With DFT-PBEsol, we obtain for a 2D sheet of chromium triiodide (+3% biaxial strain in its plane) a highest spin moment of any atom of 2.957 Bohr magnetons, an E(ε) − E(0) of 8.715 meV atom⁻¹ and an average in-plane stress (tensile positive) of 0.904 N/m.
With PBE+D3(BJ), we obtain for ReSTe (P63mc, no. 186) a bulk modulus K of 58 GPa.
With GFN1-xTB (tight binding), we obtain for ordered Ga0.75Al0.25As0.75Sb0.25 (Amm2, no. 38) a lowest optical phonon frequency at Γ (imaginary shown as negative) of 22.03 1/cm.
Calculations on YSc4N5 (R-3m, no. 166) with DFT-PBEsol yield a V/N of 11.8 Å³/atom.
Calculations on a 2D sheet of ordered In0.5AlGa0.5Se3 (+3.6% biaxial strain in its plane) with DFT-PBE yield an average electron effective mass of 0.20 m_0.
With PET-OMAD-S (machine-learned potential), we obtain for ordered Ba0.5Sr0.5Bi3 (P4/mmm, no. 123) a formation energy per atom of -0.52 eV/atom.
Calculations on B4NP3 (R3m, no. 160) with DFT-PBE yield a mass density of 3.003 g/cm^3, a mean nearest-neighbour distance of 1.823 Å, an a-axis lattice constant of 3.088 Å, a c-axis lattice parameter of 30.16 Å and a d_avg (B site to first-shell neighbours) of 1.882 Å.
With optB86b-vdW, we obtain for ordered Si0.5Sn0.5 (Pmma, no. 51) (-2.4% biaxial strain in the (001) plane) a V/N of 26.4 Å³/atom.
Calculations on AgAu4Pd (P-6m2, no. 187) with PET-OMat-S (machine-learned potential) (remark: without LO-TO splitting) yield a highest optical phonon frequency at Γ of 160 1/cm.
With PET-MAD-S 1.6 (machine-learned potential), we obtain for Sn3Ge3N8 (P-6) (+1% biaxial strain in the (0001) plane) an E(ε) − E(0) of 2.290 meV atom⁻¹ and an average in-plane normal stress (+ tensile, − compressive) of 2.569 GPa.
Calculations on Ta4SSe7 (P3m1) with DFT (LDA) (remark: doubtful) yield a density of states N(E) averaged over approximately EF ± 0.4 eV of 0.648 states/eV per atom.
With AM05, we obtain for rock-salt vanadium carbide a density of states N(E) averaged over approximately EF ± 0.2 eV of 0.557 states/eV per atom and an average Fermi velocity of 4.740 10⁵ m/s.
With DFT-PBE, we obtain for HfWSbP (Imm2, no. 44) (+2.4% biaxial strain in the (001) plane) an a-axis lattice constant of 3.506 Å, a unit cell dimension b of 3.741 Å, a c-axis lattice parameter of 11.80 Å, a mass density of 11.05 g/cm^3, a mean nearest-neighbour distance of 2.613 Å and a minimum first-shell distance around Sb of 2.799 Å.
Calculations on Cd2SSe (P-4m2) with DFT-r2SCAN yield a lowest optical phonon frequency at Γ (imaginary shown as negative) of 46.97 1/cm.
Calculations on ordered Hf0.5Zr0.5SiSe4 (I-4m2, no. 119) with DFT-PBE (remark: without LO-TO splitting) yield a highest optical phonon frequency at Γ of 447 1/cm.
With DFT-PBE, we obtain for ordered In0.4Al0.6As (R3m, no. 160) a formation energy per atom of -0.38 eV/atom.